Simulation summary

Formula & Space group & System & Method & Remark & Result \\
\hline
SrYMg$_2$ & P4/mmm & - & DFT-r2SCAN & - & unscreened plasma energy of the conduction electrons 3.59 eV; minimum unscreened plasma energy over polarizations 2.69 eV; position of the lowest plasmon resonance 10.12 eV; −ε$_1$/ε$_2$ at 633 nm 0.37; absorptance averaged over the solar spectrum in the opaque limit 42 %; fraction of daylight transmitted by a 10-nm-thick film 40 % \\
CsLiAgCl$_3$ & Cmcm & - & r2SCAN+rVV10 & - & mean Bader atomic volume of cesium 38.3 Å³; mean Bader atomic volume of lithium 3.6 Å³; mean Bader atomic volume of silver 20.1 Å³; mean Bader atomic volume of chlorine 31.1 Å³ \\
lithium peroxide & Pnma & - & DFT-r2SCAN & - & effective hole mass parallel to b 1.4 mₑ; hole effective mass along the a axis 3.1 mₑ; hole effective mass along the c axis 3.6 mₑ \\
C$_4$H$_8$CdF$_4$MoN$_2$O$_4$ & P3$_2$21 & - & r2SCAN+rVV10 & - & E$_{hull}$ 148 meV/atom; atomization energy per atom 4.49 eV per atom; volumetric mass density 2.88 g/cm3 \\
ThNi$_2$Si$_2$ & I4/mmm & - & DFT-r2SCAN & - & main component V$_{zz}$ of the EFG tensor at Th -2.48 ×10²¹ V/m²; EFG asymmetry parameter η at the Th site 0.00; absolute value of the nuclear quadrupole coupling constant of thorium 186 MHz; highest ν$_{NQR}$(Th) 55.9 MHz; main component V$_{zz}$ of the EFG tensor at Ni 0.16 ×10²¹ V/m²; EFG asymmetry parameter η at the Ni site 0.00 \\
BaPt3AuGa & P-6m2 & - & DFT-r2SCAN & - & modulus of rigidity 39.5 GPa; Young's modulus E 108 GPa; Poisson ratio 0.36; volumetric mass density 13.7 g/cm3; bulk modulus (K) 126 GPa; elastic anisotropy index Aᵁ 0.27 \\
BaEr$_2$Se$_4$ & Pnma & - & r2SCAN+rVV10 & 4f levels left out & calculated direct band gap 1.67 eV \\
CaLa$_2$CoO$_6$ & P2$_1$/c & - & r2SCAN+U & - & mean net atomic charge of Ca from Bader analysis 1.52 e; mean net atomic charge of La from Bader analysis 2.14 e; mean net atomic charge of Co from Bader analysis 1.70 e; mean net atomic charge of O from Bader analysis -1.25 e \\
Y$_4$ScRu$_5$ & P4/mmm & 99Ru Mössbauer spectrum & DFT-r2SCAN & - & ⟨δ⟩ relative to Ru metal -0.19 mm/s \\
Ca$_2$ScSe$_3$ & Fddd & - & DFT-r2SCAN & - & g(E$_F$) 0.44 per eV per atom \\
SrAu5 & R32 & - & DFT-r2SCAN & - & DOS at E$_F$ with SOC 0.26 per eV per atom \\
ordered Na$_{0.75}$Li$_{0.25}$AgF$_2$ & C2/m & - & DFT-r2SCAN & - & m$_e$* (13° from c*) 0.62 mₑ; electron effective mass along [010] 0.63 mₑ; electron effective mass at 13° from the a axis 0.67 mₑ \\